First-principles data

B2GP-PLYP-D3(BJ)//ωB97X-D3(BJ) run on process WH6(g) + e⁻ → WH5⁺(g, rearranged) + H(g) + 2e⁻ (remark: not checked against measurements) finished: thermochemical threshold energy at 0 K = 11.22 eV